{"compound": "Y2W2O9", "space_group": "P21/c, no. 14", "system": "(110) surface", "method": "DFT (r2SCAN)", "surface energy [J/m2]": 0.88}
{"compound": "NdNiSiN", "space_group": "P4/nmm, no. 129", "system": "(101) surface, NSP calculation", "method": "DFT (PBEsol)", "surface energy [J/m2]": 1.83}
{"compound": "ScW2", "space_group": "Fd-3m", "system": "(110) surface", "method": "DFT (r2SCAN)", "surface energy [J/m2]": 2.61}
{"compound": "HgBi2", "space_group": "P-3m1", "system": "(0001) surface", "method": "DFT (PBEsol)", "surface energy [J/m2]": 0.38}
{"compound": "La2TeBr2", "space_group": "R-3m, no. 166", "system": "(0001) surface", "method": "r2SCAN+rVV10", "surface energy [J/m2]": 0.11}
{"compound": "Zr4CuAl", "space_group": "I422", "system": "(312) surface", "method": "DFT (r2SCAN)", "surface energy [J/m2]": 1.84}
{"compound": "LiScW2O8 (lithium scandium double tungstate)", "space_group": "C2/c, no. 15", "system": "(22-1) surface", "method": "r2SCAN+rVV10", "surface energy [J/m2]": 0.99}
{"compound": "tetragonal SrHfO3", "space_group": "I4/mcm", "system": "(110) surface", "method": "DFT (r2SCAN)", "surface energy [J/m2]": 1.29}
{"compound": "Tl4SiS4", "space_group": "Cc", "system": "(021) surface", "method": "r2SCAN+rVV10", "surface energy [J/m2]": 0.29}
{"compound": "TlHfTe2", "space_group": "P-3m1, no. 164", "system": "(10-12) surface", "method": "DFT (r2SCAN)", "surface energy [J/m2]": 0.31}
{"compound": "thortveitite-type scandium digermanate", "space_group": "C2/m, no. 12", "system": "(20-1) surface", "method": "r2SCAN+rVV10", "surface energy [J/m2]": 1.26}
{"compound": "AuPS4", "space_group": "P-1, no. 2", "system": "(110) surface", "method": "r2SCAN+rVV10", "surface energy [J/m2]": 0.11}
{"compound": "Sb5Se", "space_group": "Cm", "system": "(20-1) surface", "method": "DFT (r2SCAN)", "surface energy [J/m2]": 0.16}
{"compound": "Hf2Sb3Te", "space_group": "Pnnm, no. 58", "system": "(010) surface", "method": "r2SCAN+rVV10", "surface energy [J/m2]": 0.87}
{"compound": "LuMn2O5", "space_group": "Pbam", "system": "(211) surface", "method": "DFT (r2SCAN)", "surface energy [J/m2]": 1.37}
{"compound": "CaBiTaO5", "space_group": "P21/c, no. 14", "system": "(11-1) surface", "method": "DFT (r2SCAN)", "surface energy [J/m2]": 0.81}